crystal & symmetry & case & functional & remark & result & experiment \\
\hline
tetragonal Ba4MoWCr2O12 & I4/mmm & - & LDA & not the ground state & mass density 7.684 g/cm^3; mean distance to the closest neighbouring atom 2.095 Å; length of lattice vector a 5.589 Å; c 15.57 Å; average of the 12 shortest interatomic distances from the Ba site 2.783 Å & - \\
tetragonal LaLuN2 & P4/mmm & - & PBEsol & - & mass density 9.005 g/cm^3; mean distance to the closest neighbouring atom 2.507 Å; length of lattice vector a 3.545 Å; c 5.016 Å; average of the 6 shortest interatomic distances from the Lu site 2.507 Å & - \\
PtMoSeTe3 & P3m1 & - & rev-vdW-DF2 & - & mass density 8.565 g/cm^3; mean distance to the closest neighbouring atom 2.678 Å; length of lattice vector a 3.555 Å; c 13.33 Å; average of the 6 shortest interatomic distances from the Pt site 2.715 Å & - \\
monoclinic Mn2Ge2Se3Te & Pm & - & rev-vdW-DF2 & - & mass density 5.786 g/cm^3; mean distance to the closest neighbouring atom 2.679 Å; length of lattice vector a 3.991 Å; unit-cell edge length b 3.955 Å; c 11.27 Å; angle β between the conventional lattice vectors a and c 90.53 degrees & - \\
tetragonal MnFe4Pt2Ni3 & P4mm & - & PBE & - & mass density 11.08 g/cm^3; mean distance to the closest neighbouring atom 2.564 Å; length of lattice vector a 2.662 Å; c 17.85 Å; average of the 12 shortest interatomic distances from the Pt site 2.688 Å & - \\
trigonal SbPbPO6 & P312 & - & PBE & - & mass density 6.292 g/cm^3; mean distance to the closest neighbouring atom 1.874 Å; length of lattice vector a 5.028 Å; c 5.495 Å; average of the 6 shortest interatomic distances from the P site 1.755 Å & - \\
rhombohedral ZnSiCl6 & R-3 & - & PBE & - & mass density 2.950 g/cm^3; mean distance to the closest neighbouring atom 2.278 Å; length of lattice vector a 6.076 Å; c 16.17 Å; average of the 6 shortest interatomic distances from the Si site 2.243 Å & - \\
rhombohedral La2MnAlO6 & R-3 & - & PBE & - & mass density 6.454 g/cm^3; mean distance to the closest neighbouring atom 2.036 Å; length of lattice vector a 5.520 Å; c 13.33 Å; average of the 6 shortest interatomic distances from the Al site 1.923 Å & - \\
tetragonal ZnCd2 & I4/mcm & - & PBE & - & mass density 7.867 g/cm^3; mean distance to the closest neighbouring atom 2.797 Å; length of lattice vector a 6.963 Å; c 5.054 Å; average of the 15 shortest interatomic distances from the Cd site 3.281 Å & - \\
La2LuAlO6 & P-6m2 & - & r2SCAN & - & mass density 6.420 g/cm^3; mean distance to the closest neighbouring atom 2.095 Å; length of lattice vector a 3.782 Å; c 12.02 Å; average of the 5 shortest interatomic distances from the Lu site 2.179 Å & - \\
orthorhombic Hf2Ti2TaN5 & Imm2 & - & PBEsol & - & mass density 11.19 g/cm^3; mean distance to the closest neighbouring atom 2.168 Å; length of lattice vector a 3.092 Å; unit-cell edge length b 4.370 Å; c 15.46 Å; average of the 6 shortest interatomic distances from the Ta site 2.187 Å & - \\
Cd5Mg2S7 & R3m & - & PBEsol & - & mass density 4.103 g/cm^3; mean distance to the closest neighbouring atom 2.489 Å; length of lattice vector a 4.091 Å; c 69.96 Å; average of the 4 shortest interatomic distances from the Mg site 2.463 Å & - \\
orthorhombic HfSn3S8 & Pmmm & - & PBEsol & - & mass density 4.909 g/cm^3; mean distance to the closest neighbouring atom 2.428 Å; length of lattice vector a 4.213 Å; unit-cell edge length b 5.922 Å; c 10.72 Å; average of the 4 shortest interatomic distances from the S site 2.671 Å & - \\
InBSb2 & P3m1 & at 6 GPa & PBEsol & - & mass density 6.992 g/cm^3; mean distance to the closest neighbouring atom 2.361 Å; distance from antimony to the closest atom in its first coordination shell 2.154 Å; maximum distance from Sb to its first-shell neighbors 2.223 Å; (V − V0)/V0 -13.05 % & - \\
AlBAs2 & P-3m1 & - & PBE+D3(BJ) & - & mass density 4.465 g/cm^3; mean distance to the closest neighbouring atom 2.173 Å; length of lattice vector a 3.408 Å; average of the 3 shortest interatomic distances from the As site 2.261 Å & - \\
delta-FeSe & - & - & PBE & - & mass density 6.978 g/cm^3; mean distance to the closest neighbouring atom 2.531 Å; length of lattice vector a 3.839 Å; c 5.028 Å; average of the 6 shortest interatomic distances from the Se site 2.548 Å & density = 6.7 g/cm³ (hexagonal, 298 K), a = 3.61, c = 5.87 Å (NiAs type) \\